Calculated properties

ScC (Cmcm, #63) | r2SCAN | magnetic moment per atom: 0.00 μ_B/atom